Simulation summary

monoclinic LaCuO2 in C2/m by DFT-PBEsol -> Debye temperature from elastic wave velocities 286.4 K
tetragonal Cs2CaMgAs2 in P-4m2 by DFT-HSE06 -> atomic volume 34 Å3/atom
B2 CoAl, under +2.4% shear between [110] and [001] by DFT-HSE06 -> calculated band gap Eg 0.0 eV [measured: unstrained CoAl (Pm-3m): band gap = 0 eV (metallic, no gap)]
Si4GeSn3 in P-43m by DFT-r2SCAN -> a 5.901 Å, ρ_calc 4.372 g/cm³, nearest-neighbor distance averaged over all atoms 2.506 Å
tetragonal HfTe in I4_1md by DFT (LDA) -> atomic volume 23 Å3/atom
trigonal Na2ThAs2 in P-3m1 by PET-OMat-S (machine-learned potential) -> atomic volume 27 Å3/atom
orthorhombic Ga2BP3 in Cmc2_1, ε_[010] = -0.75%, uniaxial by MS0 -> strain energy per atom 0.607 meV per atom, applied uniaxial stress (σ > 0 for tension) -1.677 GPa
ZnPbP2 in I-42d, +3% biaxial strain in the (001) plane by PET-OMat-S+D3(BJ) (machine-learned potential) -> strain energy per atom 10.52 meV per atom, average in-plane normal stress (+ tensile, − compressive) 2.312 GPa